| compound | system | method | remark | Ta 4f7/2 relative binding energy (substrate line set to zero) [eV] | Ta 4f7/2 BE shift from the substrate line (initial-state part only) [eV] | final-state (screening) contribution to the Ta 4f7/2 binding energy shift from the substrate line [eV] |
|---|---|---|---|---|---|---|
| clean c-TaN(100) with a distorted structure | surface Ta atom (bonded to 5 N, and to O and N of the adsorbate; 0.2 Å below the adsorbate-free surface's top heavy atom) beside intact adsorbed N2O, surface coverage 0.65 nm⁻² | r²SCAN ΔSCF on r²SCAN+rVV10 geometries | its lab check passed, but had no case like this; the thin slab distorts; the surface is metastable, as it has a lower form; the slab is probably too thin, so it may be 0.4 eV off; at best metastable, as a reacted form is lower | 0.67 | 0.51 | 0.16 |